tetragonal Fe3Co4Ge (P4/mmm), at 4 GPa / DFT (r2SCAN) (remark: without LO-TO splitting) / highest-frequency Γ mode without LO–TO splitting 315 cm⁻¹
monoclinic Pb6S2TeSe3 (Cm) / hybrid DFT (HSE06) / average distance between Te and its 6 nearest neighbours 3.194 Å / average distance between Se and its 6 nearest neighbours 3.092 Å
monoclinic CsRb2Br3F6 (C2/m) / PBEsol+D3(BJ) / hole effective mass mh* harmonically averaged over directions 2.944 m₀
cubic Pd3PtAl8 (Pm-3m) / DFT (r2SCAN) / bulk modulus B 127 GPa
Ta3NbAs4O4 (P1) / HSE03 / volume 15.5 Å3/atom
ZnAu (R-3m), 4 + 4 superlattice / r2SCAN-L / electronic DOS in a window of about ±0.4 eV centered on the Fermi energy 0.290 states/eV per atom
Rh2Cu3 (I4/mmm), at 16 GPa / PET-OMat-S (machine-learned potential) (remark: without LO-TO splitting) / highest-frequency Γ mode without LO–TO splitting 289 cm⁻¹
MgAg2SiSe4 (I-4) / WC / volume 25.3 Å3/atom
rhombohedral Zr2Pt3In2 (R-3m) / DFT (LDA) (remark: doubtful: it includes the strain energy of another functional's geometry) / enthalpy of formation -0.74 eV per atom
triclinic Na2AgTlBr2Cl4 (P1) / DFT (LDA) / electron effective mass m* 0.48 m₀
Zn2PtO4 (Cmmm) / rMS-RPBEl / enthalpy of formation -0.81 eV per atom
wolframite-type gallium tantalate, uniaxially strained by +1% along [100] / DFT (r2SCAN) / strain energy per atom 0.691 meV atom⁻¹ / stress along the uniaxial loading direction (positive for tension) 2.104 GPa